First-principles data

Ir(111), with a quarter layer of O in fcc hollows (2×2), surface Ir atom (bonded to O and 9 Ir, and to Si of the adsorbate; 1.2 Å below the adsorbate-free surface's top heavy atom) beside intact adsorbed SiHCl3, coverage 0.98 per nm²; PBEsol ΔSCF on r2SCAN+rVV10 geometries (remark: its lab check passed, but had no case like this; partly dissociated, with a bond stretched by over 18%; at best metastable, as a reacted form is lower); core-level Ir 4f7/2 binding energy (from the Fermi level, calibrated to one measured line) 60.68 eV; core-level Ir 4f7/2 binding-energy shift (relative to the substrate's own line) -0.13 eV